{"formula": "bare cobalt(0001)", "case": "reaction C4H10O3P* + H2 → BuPO3H2 + H* at a full inhibitor layer of butylphosphonic acid (bound by BuPO3H2 → PC4H10O3* + ½ H2; 5.4 per nm²), in-plane cell area 1.47 nm², pressure of the gas 10 Pa", "xc": "transition-state theory on optB88-vdW//r2SCAN+rVV10", "remark": "r2SCAN+rVV10 missed its lab check on layers' densities and losses", "log10 of the back-reaction rate constant in s⁻¹ at 250 °C": 8.8, "E_A (Arrhenius) for volatile product desorption at 250 °C [eV]": 1.29, "log10 of the desorption rate constant of the gaseous product in s⁻¹ at 250 °C": 9.4, "log10 of the reaction probability at 250 °C": -12.0}
{"formula": "Cl-covered Si0.5Ge0.5(100)-(2×1) in which both atoms of every dimer carry one Cl each", "case": "reaction Cl* + SiH3Cl → H* + SiH2Cl2, in-plane cell area 1.22 nm², pressure of the gas 10 Pa", "xc": "transition-state theory on r2SCAN+rVV10", "remark": "this method missed its lab check on sticking probabilities; one random arrangement of the alloy", "log10 of the site-normalized net reaction rate in s⁻¹ at 150 °C, with competing channels neglected": -14.6, "log10 of the site-normalized net reaction rate in s⁻¹ at 250 °C, with competing channels neglected": -11.7, "log10 of the site-normalized net reaction rate in s⁻¹ at 350 °C, with competing channels neglected": -9.7, "log10 of the site-normalized net reaction rate in s⁻¹ at 450 °C, with competing channels neglected": -8.3}
{"formula": "Cu2O(100) with 5.6 bridging OH per nm² (a model of copper's native oxide), carrying the product of O-H* + Mo(NtBu)2(NMe2)2 → O-Mo(NtBu)2(NMe2)* + HNMe2", "case": "reaction Mo(NtBu)2(NMe2)* + H2 → MoH(NtBu)2* + HNMe2, in-plane cell area 1.43 nm², pressure of the gas 10 Pa", "xc": "transition-state theory on optB88-vdW//r2SCAN+rVV10", "remark": "not checked against measurements; a higher saddle may lie on the way; an approximate top, which may be no true saddle", "log10 of the site-normalized net reaction rate in s⁻¹ at 150 °C, with competing channels neglected": -8.1, "log10 of the site-normalized net reaction rate in s⁻¹ at 250 °C, with competing channels neglected": -6.1, "log10 of the site-normalized net reaction rate in s⁻¹ at 350 °C, with competing channels neglected": -4.7, "log10 of the site-normalized net reaction rate in s⁻¹ at 450 °C, with competing channels neglected": -3.8}
{"formula": "amorphous HfO2 with 6.7 OH/nm²", "case": "reaction C6H5FN* + H* → FC6H4NH2 at a full inhibitor layer of FC6H4NH2 (bound by FC6H4NH2 + OH* → C6H5NF* + H2O; 3.3 per nm²), 1.19 nm² periodic slab model", "xc": "optB88-vdW//r2SCAN+rVV10", "remark": "r2SCAN+rVV10 missed its lab check on layers' densities and losses; one patch of a glass that a learned potential made", "barrier height [eV]": 1.04, "reaction energy ΔE, products in the adsorbed state [eV]": 0.55, "reaction energy including product desorption [eV]": 1.61, "energy of desorption of the volatile product [eV]": 1.07}
{"formula": "bare tungsten(110)", "case": "reaction Hf(NMe2)4 → C8H23HfN4* + H* (by C-H scission; Hf(NMe2)4 = tetrakis(dimethylamido)hafnium) at a full inhibitor layer of acetone (bound by acetone → C3H5O* + ½ H2; 4.7 per nm²), 1.48 nm² periodic slab model", "xc": "optB88-vdW//r2SCAN+rVV10", "remark": "not checked against measurements; a product has no bond to the surface, and might desorb", "final-state energy with products adsorbed, relative to reactants at infinite separation [eV]": 0.10}
{"formula": "methylated amorphous SiO2 with 2.8 Si-CH3/nm² and 1.4 OH/nm² (model of SiOCH)", "case": "reaction O-H* + Si(NCO)4 → O-Si(NCO)3* + HNCO at a full inhibitor layer of (dimethylamino)trimethylsilane (bound by SiMe3(NMe2) + H* → SiC3H9* + C2H7N; 0.7 per nm²), in-plane cell area 1.45 nm², pressure of the gas 10 Pa", "xc": "transition-state theory on rev-vdW-DF2//r2SCAN+rVV10", "remark": "not checked against measurements; one patch of a glass that a learned potential made; the slab may have a lower form; with estimated vibrations", "log10 of the site-normalized net reaction rate in s⁻¹ at 150 °C, with competing channels neglected": -15.8, "log10 of the site-normalized net reaction rate in s⁻¹ at 250 °C, with competing channels neglected": -13.3, "log10 of the site-normalized net reaction rate in s⁻¹ at 350 °C, with competing channels neglected": -11.6}
{"formula": "bare copper(100)", "case": "reaction Ru(tmm)(CO)3 → Ru(tmm)(CO)2* + CO* (Ru(tmm)(CO)3 = tricarbonyl(trimethylenemethane)ruthenium) at a full inhibitor layer of aniline (bound by aniline → C6H6N* + ½ H2; 3.9 per nm²), 1.01 nm² periodic slab model", "xc": "r2SCAN+rVV10", "remark": "not checked against measurements; a surface atom is drawn up, over an unknown barrier; from a constrained structure, not a true saddle", "ΔE_TS (vs. separated reactants) [eV]": 2.04, "barrier height measured from the adsorbed state [eV]": 2.67, "increase in TS energy caused by the inhibitor, relative to the uninhibited surface, each at its best site [eV]": 3.29}
{"formula": "hydroxylated monoclinic ZrO2(-111), with 4.5 bridging OH per nm², carrying the product of O-H* + MoOF4 → O-MoOF3* + HF", "case": "reaction MoOF3* + H2 → MoHF3(OH)*, 1.33 nm² cell", "xc": "r2SCAN+rVV10", "Bader net atomic charge of the reacting Mo at the saddle point [e]": 2.74, "Bader net atomic charge of the reacting O at the saddle point [e]": -0.88}
{"formula": "Si(100)-2×1 fully covered by H–Si–Si–OH dimers with the same orientation along the row", "case": "reaction O-[C3H9Si]* + Hf(NMe2)4 → O-Hf(NMe2)3* + [C3H9Si]NMe2 (Hf(NMe2)4 = tetrakis(dimethylamido)hafnium) at a full inhibitor layer of (dimethylamino)trimethylsilane (bound by SiMe3(NMe2) + H* → SiC3H9* + C2H7N; 3.4 per nm²), in-plane cell area 1.18 nm², pressure of the gas 10 Pa", "xc": "transition-state theory on rev-vdW-DF2//r2SCAN+rVV10", "remark": "not checked against measurements; from a constrained structure, not a true saddle; with estimated vibrations", "Arrhenius activation energy E_a with the adsorbed state as initial state, T = 250 °C [eV]": 4.48, "log k (base 10, k in s⁻¹) for the surface reaction from the adsorbed state at 250 °C": -33.3, "log10 of the reaction probability at 250 °C": -48.5}
{"formula": "bare ruthenium(0001)", "case": "RuO4 adsorbed on a full inhibitor layer of 1-hexyne (bound by BuCCH → C6H9* + ½ H2; 6.3 per nm²), less one molecule per cell,, 1.57 nm² periodic slab model", "xc": "rev-vdW-DF2//r2SCAN+rVV10", "remark": "not checked against measurements; it binds more strongly between the inhibitors; the adsorbed precursor is ionized, so this holds only at about one per cell", "E_ads of the molecule (negative = bound) [eV]": -0.70}
{"formula": "amorphous MoO3 with 4.1 OH per nm² (a model of molybdenum's native oxide), carrying the product of O-H* + Mo(NtBu)2(NMe2)2 → O-Mo(NtBu)2(NMe2)* + HNMe2", "case": "reaction Mo(NtBu)2(NMe2)* + H2 → MoH(NtBu)(NHtBu)(NMe2)*, in-plane cell area 1.46 nm², pressure of the gas 10 Pa", "xc": "transition-state theory on rev-vdW-DF2//r2SCAN+rVV10", "remark": "not checked against measurements; from a constrained structure, not a true saddle; one patch of a glass that a learned potential made; with estimated vibrations", "log k (base 10, k in s⁻¹) for the surface reaction from the adsorbed state at 250 °C": 0.0}
{"formula": "bare TiN(100)", "case": "tricarbonyl(1,3-cyclohexadiene)ruthenium adsorbed on a full inhibitor layer of aniline (bound by aniline → C6H6N* + ½ H2; 4.5 per nm²), 1.78 nm² cell, gas at 10 Pa", "xc": "transition-state theory on r2SCAN+rVV10", "remark": "not checked against measurements; with estimated vibrations", "log10 θ_mol,eq (fractional, non-reactive) at 250 °C": -10.1}